Simulation summary

Compound  Symmetry  System  Functional  Remark  Result
ordered Hf₀.₈Ti₀.₂N  I4/mmm  Zr_Hf (site 2 of 2), 1 in 20  PET-OMat-S (machine-learned potential)  -  ΔE_sub 0.03 eV
Be3CdS2Te2  R3m  neutral Cd vacancy, 32-atom cell  r2SCAN+D3(BJ)  doubtful  net μ_spin per cell 0.001 Bohr magnetons
ordered Mg₀.₅Cd₀.₅I₂  C2/m  ultrathin sheet, 2 layers  PBE+D3(BJ)  -  nearest-neighbor distance averaged over all atoms 2.938 Å; distance between the outermost atomic planes 10.30 Å; average interlayer spacing 6.857 Å
WMoGeSi3  Amm2  (010) surface, 4.6 Å film  RPBE  -  workfunction 4.17 eV
ordered Ge₀.₇₅Si₀.₂₅  Pmm2  Sb_Ge (site 3 of 3), under -3% of biaxial strain in the (100) plane ({110} on the underlying cubic axes), 1 in 48  PBE  -  computed HOMO-LUMO gap 0.000 eV
ordered SnS₁.₅Te₀.₅(110)  Imm2  16.3 Å film  PBE  -  nearest-neighbor distance averaged over all atoms 2.631 Å; slab thickness d between the centres of the outermost atoms 14.76 Å; shortest interatomic distance d_min 2.491 Å
ordered In₀.₂₅Al₀.₆₂₅Ga₀.₁₂₅As  Imm2  -  vdW-DF-C09  -  computed bandgap energy 0.80 eV
A-La₂O₃(0001)  -  18.6 Å film  PBE  -  E_vac − E_VBM 5.52 eV
SnNbTi₂S₈  P1̄  -  PBE+D3(BJ)  -  crystallographic density D_x 3.971 g cm⁻³; nearest-neighbor distance averaged over all atoms 2.448 Å; lattice parameter a 6.575 Å; unit-cell parameter b 6.578 Å; c 6.966 Å; avg. distance from Sn to its 6 NNs 2.556 Å
ordered NiGe₀.₅Si₀.₅(100)  Pmn2₁  6.7 Å film  SevenNet-0 (machine-learned potential)  -  specific surface energy 1.27 J/m2
ordered BaSi₀.₅Ge₀.₅O₃  P2₁  -  PBEsol  -  formation energy from the elements -2.68 eV atom⁻¹
VGe₃  Pm3̄n  -  PBE  -  DOS near E_F (about ±0.4 eV) 0.615 states/eV per atom; spin polarisation of the electronic states near the Fermi level -20.31 %; maximum site-projected spin moment 1.396 Bohr magnetons
Al₄Bi₂O₉  Pbam  neutral V_Bi, 30-atom cell  HSEsol  -  computed widest band gap in the vicinity of the Fermi level 3.560 eV; computed HOMO-LUMO gap 0.275 eV; net μ_spin per cell 1.005 Bohr magnetons; maximum site-projected spin moment 0.577 Bohr magnetons
L10 ZnPt(110)  -  14.2 Å film  PBE  -  workfunction 4.68 eV
Co  -  thin (001)-oriented layer, about 10 Å thick  rVV10  -  DOS near E_F (about ±0.2 eV) 1.116 states/eV per atom; spin polarisation of the electronic states near the Fermi level -73.27 %; maximum site-projected spin moment 1.814 Bohr magnetons
Ta₄HfC₅  R3̄m  -  r2SCAN+SOC  -  DOS near E_F (about ±0.4 eV) 0.270 states/eV per atom
BN  Fmm2  sheet, 5 layers  LDA  -  E_vac − E_VBM 6.16 eV
M'-type TaLuO₄  -  -  rSCAN  doubtful: it includes the strain energy of another functional's geometry  formation energy from the elements -3.53 eV atom⁻¹
BiSb(112̄0)  R3m  6.7 Å film  HSEsol  doubtful: the step to a band edge, which was taken from another method's bands, may not hold here  electron affinity χ 4.30 eV
Ta₂F  Fmmm  S_F, 1 in 12  PBEsol  -  ΔE_sub 1.75 eV
HgCd₅S₃Te₃  Pm  neutral V_Cd (site 2 of 5), 24-atom cell, from the pure elements  PET-OMAD-S (machine-learned potential)  -  defect formation enthalpy ΔH_f 2.22 eV
ordered Sn₀.₅Ge₀.₅Se  Pmc2₁  ultrathin sheet, 3 layers  LDA  doubtful  E_vac − E_VBM 5.00 eV
Sr4H7F  P-43m  -  PET-MAD-S 1.6 (machine-learned potential)  -  S-wave velocity of the polycrystalline material 3.175 km/s; Debye characteristic temperature from elastic data 409.6 K
ordered InP₀.₅As₀.₅(112̄0)  P3m1  8.6 Å film  PBE  -  electron affinity χ 4.04 eV
La3Y3TaNbO14  P1  -  LDA  doubtful: it includes the strain energy of another functional's geometry  formation energy from the elements -3.73 eV atom⁻¹
ordered Hf₀.₅Zr₀.₅N  Pmmn  -  PBE  doubtful: it includes the strain energy of another functional's geometry  formation energy from the elements -1.76 eV atom⁻¹
KIF₄  Fmmm  Se_I, 1 in 4  PBE0@PBE  -  computed HOMO-LUMO gap 3.313 eV; net μ_spin per cell 1 Bohr magnetons; maximum site-projected spin moment 0.369 Bohr magnetons
Ni₇CoNb₃  Cm  -  PBE  -  crystallographic density D_x 8.979 g cm⁻³; nearest-neighbor distance averaged over all atoms 2.554 Å; lattice parameter a 8.299 Å; unit-cell parameter b 3.641 Å; c 9.463 Å; angle between the a and c axes of the conventional cell 104.5 deg
NiCoSi₄  R3̄m  -  LDA  -  DOS near E_F (about ±0.4 eV) 0.191 states/eV per atom
K₂CsTeH  P4/mmm  -  PBEsol  -  atomic volume 33.2 Å³/atom
NbTaO₅  Pm  neutral V_O (next to 2 Ta), under +1% of biaxial strain in the (001) plane (on the ordered crystal's own axes), 28-atom cell, from the pure elements  PBE  doubtful: it includes the strain energy of another functional's geometry  defect formation enthalpy ΔH_f 5.02 eV
In4Al4P4Sb3As  Cm  -  PBEsol  -  avg. distance from As to its 4 NNs 2.569 Å; avg. distance from Sb to its 4 NNs 2.676 Å